Calculated properties

We ran rev-vdW-DF2 on SnWSe$_{4}$ in Pmn2$_{1}$ (at p = 1 GPa) and found that its mean density of states in a window of roughly ±0.4 eV centred on E$_{F}$ is 0.422 states/eV per atom.
We ran GGA-PBE on Ga$_{4}$P$_{3}$Sb in Amm2 (+1.5% [100] uniaxial strain) and found that its energy difference ΔE with respect to the unstrained lattice is 1.642 meV/atom and its uniaxial stress (+ tensile, − compressive) is 1.568 GPa.
We ran GGA-PBE on Ti$_{2}$N$_{2}$O in Cmc2$_{1}$ (strained +1.2% in shear between [100] and [001]) and found that its avg. NN distance r$_{NN}$ is 1.859 Å, its minimum distance from Ti to its nearest neighbors is 1.826 Å and its longest center-to-vertex distance in the Ti coordination polyhedron is 1.932 Å.
We ran GGA-PBE on cubic double perovskite MoFeBa$_{2}$O$_{6}$ (remark: without LO-TO splitting) and found that its highest-frequency Γ mode without LO–TO splitting is 672 1/cm.
When ZnCd$_{2}$BeSe$_{4}$ in Pm ((100) in-plane biaxial strain of +1.5%) is calculated with mBJ, the hole eff. mass (directional harmonic avg.) is 0.530 m_e.
When GdYTe2 in P-6m2 (+2.4% biaxial strain in the (11-20) plane, other dimensions held) is calculated with SevenNet-l3i5 (machine-learned potential), the energy difference ΔE with respect to the unstrained lattice is 15.18 meV/atom and the mean biaxial stress (tension positive) is 3.211 GPa.
When GeV2C2Sn in P3m1 is calculated with LDA, the calculated energy gap is 0.00 eV.
When Ti$_{2}$V$_{3}$Ge$_{3}$ in P6$_{3}$/mcm (constrained to the Hf$_{3}$Ti$_{2}$Ge$_{3}$ lattice) is calculated with revTPSS, the net spin moment is 0.36 Bohr magnetons per atom.
We ran LDA on ScB5N6 in P-62m and found that its hole eff. mass (directional harmonic avg.) is 1.999 m_e.
When Cr$_{2}$PbGeO$_{6}$ in P4mm is calculated with LDA (remark: doubtful: it includes the strain energy of another functional's geometry), the formation enthalpy is -1.82 eV/atom.
We ran GGA-PBE on double perovskite TiLa$_{2}$MgO$_{6}$ (at p = 12 GPa) and found that its hole eff. mass (directional harmonic avg.) is 1.128 m_e.
We ran optB86b-vdW on a two-dimensional structure of SnSrSe$_{2}$Te (remark: doubtful: it includes the strain energy of another functional's geometry) and found that its formation enthalpy is -0.57 eV/atom.
When VInCo$_{2}$O$_{6}$ in Cmcm is calculated with PBE+U, the atomic volume is 14.1 A^3/atom.
When Al$_{3}$Cu$_{2}$Ru$_{5}$ in P2/m (at p = 20 GPa) is calculated with GGA-PBEsol, the atomic volume is 12.0 A^3/atom.
When Sn$_{4}$HfS$_{8}$Se$_{2}$ in P3m1 is calculated with optB88-vdW (remark: doubtful: it includes the strain energy of another functional's geometry), the formation enthalpy is -0.74 eV/atom.
We ran WC on MoW$_{2}$Nb in P4mm (remark: doubtful: it includes the strain energy of another functional's geometry) and found that its formation enthalpy is -0.07 eV/atom.